Task: estimate the PET-OMAD-S (machine-learned potential) result for GaNb (I4_1/amd).
Answer: bulk modulus 155 GPa

Task: estimate the DFT (PBEsol) result for a neutral germanium antisite on the silicon site (GeSi) (site 1 of 3) in ordered Sn0.5Ge0.25Si0.25 (Cm) (24-atom simulation cell) (remark: doubtful: the average over energy may be far from the value at the Fermi level itself, and can even change the other way).
Answer: density of states within about 0.4 eV of the Fermi level 0.082 states/eV per atom

Q: What does DFT-LDA give for a sheet of SrTl2O2 (R-3m) (2 layers)?
A: The ionization energy is 5.29 eV.

Task: estimate the PET-OMat-S (machine-learned potential) result for a calcium dopant on a lanthanum site (Ca_La) in NiVLaP2 (I-4m2) (1 in every 5 substituted).
Answer: substitution energy 0.70 eV

Task: estimate the DFT (r2SCAN) result for AgCu3Ba2O4 (C2/m).
Answer: hole mass (harmonic mean over directions) 1.052 m_e, median energy of the optical transitions 5.338 eV and energy of mixing from BaCu2O2 and BaAg2O2 in the I41/amd structure -3.380 meV/atom

Task: estimate the LDA+U result for Ru substituting for Rh in InRhF6 (R-3) (1 in 4) (remark: doubtful).
Answer: computed widest gap near the Fermi level 0.528 eV

Q: What does hybrid DFT (HSE06) give for Na2LiBa3SbBi2 (Amm2)?
A: The computed band gap is 1.19 eV.

Task: estimate the r2SCAN+SOC result for Sn substituting for In in Sr6In2NF (Fm-3m) (1 in 8) (remark: doubtful: it includes the strain energy of another functional's geometry).
Answer: substitution energy -1.04 eV

Q: What does DFT (PBEsol) give for LiIrF6 (R-3)?
A: The density of states within about 0.2 eV of the Fermi level is 0.835 states/eV per atom, the spin polarisation near the Fermi level is -99.99 % and the largest spin moment on one atom is 0.983 μB.

Q: What does DFT (r2SCAN) give for a (11-20)-oriented AlCu6Co surface (R-3m) (film 6.0 angstroms in thickness)?
A: The computed band gap is 0.00 eV.

Task: estimate the DFT (PBEsol) result for a (001)-oriented SnCaS2 surface (P4/nmm) (film 11.4 angstroms in thickness).
Answer: ionization energy 4.14 eV

Task: estimate the DFT (r2SCAN) result for a sulfur dopant on a selenium site (SSe) (site 1 of 3) in a sheet of ordered WSe1.5Te0.5 (doped with 8.33% sulfur).
Answer: computed gap between filled and empty levels 0.155 eV